{"formula": "ordered Sn0.1Ge0.7Si0.2", "sg": "No. 160", "xc": "PET-OMat-S (machine-learned potential)", "V/N [Å^3/atom]": 24.3}
{"formula": "CdSbAlS4", "sg": "No. 82", "case": "at 4.5 GPa", "xc": "DFT (PBEsol)", "V/N [Å^3/atom]": 21.6}
{"formula": "Hg6SSe5", "sg": "No. 156", "case": "on the lattice of Cd6SSe5", "xc": "HSEsol", "calculated band gap [eV]": 0.00}
{"formula": "CrVTe4", "sg": "P-6m2", "xc": "r2SCAN+rVV10", "net magnetization [μB/atom]": 0.51}